{"formula": "AlAsGaP", "sg": "I212121", "xc": "PET-OMat-S (machine-learned potential)", "transverse elastic wave velocity in the polycrystal [km s⁻¹]": 3.381, "θ_D from the mean sound velocity [K]": 397.4}